| crystal | symmetry | method | Pt–B nearest-neighbor distance [Å] | Mg–Pt nearest-neighbor distance [Å] |
|---|---|---|---|---|
| cubic Mg2Pt6B | Fm-3m | r2SCAN | 2.08 | 2.86 |